DFT results

beta-gallium sesquioxide, Hg-on-Ga substitution (Hg_Ga), charge +1, spin 1, on the Ga site with 6 O at a mean 2.00 Å, about Cs symmetry, nucleus: Ga with 6 O at 1.92 to 2.08 Å, 3.14 Å from the atom with the most spin, mean of 2 alike | HSE06 | ⁶⁹Ga quadrupole coupling constant 5.65 MHz | electric field gradient asymmetry parameter 0.13 | N↑ − N↓ in the atom's Voronoi cell -0.004 electrons | s-projected spin magnetization within the atom's PAW sphere -0.003 electrons | spin-up minus spin-down p occupation in the atom's PAW sphere -0.003 electrons | integrated d spin density inside the atomic PAW sphere 0.001 electrons
wurtzite GaN (space group P63mc), Al on Ga's site next to Ca on Ga's site, charge +1, spin 1, about C1 symmetry, nucleus: Ga with 4 N at 1.92 to 1.96 Å, 1.96 Å from the atom with the most spin, mean of 2 alike | HSE06 | ⁶⁹Ga quadrupole coupling constant 22.0 MHz | electric field gradient asymmetry parameter 0.29 | N↑ − N↓ in the atom's Voronoi cell -0.008 electrons | s-projected spin magnetization within the atom's PAW sphere -0.006 electrons | spin-up minus spin-down p occupation in the atom's PAW sphere -0.011 electrons | integrated d spin density inside the atomic PAW sphere 0.009 electrons